Computed values

1. (100) InCaO₂Cl surface (space group C2/m), 16.2 Å film: MACE-MPA-0+D3(BJ) (machine-learned potential) surface energy σ 0.8 J/m²
2. CdGeTeO6 (space group P312), (11-20) surface, 10.1 Å film: HISS (remark: doubtful: it includes the strain energy of another functional's geometry) surface energy σ 1.5 J/m²
3. (10-11) Hf₄C₃ surface (space group R-3m), 5.6 Å film: MACE-MPA-0 (machine-learned potential) surface energy σ 2.8 J/m²
4. NpB12 (space group Fm-3m), (001) surface, 11.1 Å film: DFT (r2SCAN) surface energy σ 3.9 J/m²
5. (110) Mn₅VNb₄ surface (space group P4/mmm), 4.2 Å film: PET-OMat-S (machine-learned potential) surface energy σ 2.2 J/m²
6. (001) Ir₃Ti₄ surface (space group P-1), 11.7 Å film: MACE-MPA-0 (machine-learned potential) (remark: doubtful) surface energy σ 1.9 J/m²
7. (0001) TaCs₂Br₆ surface (space group P-3m1), 18.8 Å film: DFT (LDA) (remark: doubtful: it includes the strain energy of another functional's geometry) surface energy σ 0.1 J/m²
8. Y3RuIn3Ge2 (space group P-62m), (10-10) surface, 18.8 Å film: MS0 (remark: doubtful: it includes the strain energy of another functional's geometry) surface energy σ 1.2 J/m²
9. (010) Zn₂Hg₂CdSe₅ surface (space group Imm2), 8.3 Å film: HISS (remark: doubtful: it includes the strain energy of another functional's geometry) surface energy σ 0.3 J/m²
10. (110) RhMnTiHf surface (space group P4mm), 10.9 Å film: r2SCAN+rVV10 (remark: doubtful) surface energy σ 2.4 J/m²
11. (10-10) ZnRuLa surface (space group P-62m), 12.0 Å film: hybrid DFT (HSE06) (remark: doubtful: it includes the strain energy of another functional's geometry) surface energy σ 1.0 J/m²
12. (11-20) Au₂Sb surface (space group P6₃/mmc), 8.3 Å film: MS-PBEl (remark: doubtful: it includes the strain energy of another functional's geometry) surface energy σ 0.8 J/m²
13. (110) IrYGe surface (space group Pnma), 3.6 Å film: DFT (r2SCAN) surface energy σ 1.7 J/m²
14. (110) WTa surface (space group Fd-3m), 4.5 Å film: DFT (PBEsol) surface energy σ 3.0 J/m²
15. TiZn (space group P4/mmm), (101) surface, 4.5 Å film: DFT (PBEsol) surface energy σ 1.9 J/m²
16. (11-20) ZnPdF₆ surface (space group R-3), 5.0 Å film: r2SCAN+D3(BJ) surface energy σ 0.9 J/m²